Computed values

DFT (r2SCAN) predicts that CuCo$_2$Si$_2$ in P4/mbm has an average interband contribution to Im(ε) in the 800–2500 nm range of 26. DFT (r2SCAN) predicts that Zn$_5$Au$_2$Ag$_5$ in C2/m has an average interband contribution to Im(ε) in the 800–2500 nm range of 32. DFT (r2SCAN) gives Ga$_2$PtTi in P4/mmm an average interband contribution to Im(ε) in the 800–2500 nm range of 32. DFT (r2SCAN) predicts that AlAu$_3$Pd in C2/m has an average interband contribution to Im(ε) in the 800–2500 nm range of 52. DFT (r2SCAN) gives Y3Cu4Ge2Si2 in Immm an average interband contribution to Im(ε) in the 800–2500 nm range of 19. DFT (r2SCAN) gives ZnPd$_6$Si in I4/mmm an average interband contribution to Im(ε) in the 800–2500 nm range of 26. DFT (r2SCAN) gives BiAu$_2$Pd$_5$ in I4/mmm an average interband contribution to Im(ε) in the 800–2500 nm range of 48. DFT (r2SCAN) gives Hf$_3$C$_2$ in Fddd an average interband contribution to Im(ε) in the 800–2500 nm range of 25.